## monoclinic Ba4SiGeS4Se4 in Pm, #6
SCAN results
theoretical energy gap: 2.51 eV

## tetragonal Nb2ZrYGe2 in P4mm, #99
r2SCAN meta-GGA results
theoretical energy gap: 0.00 eV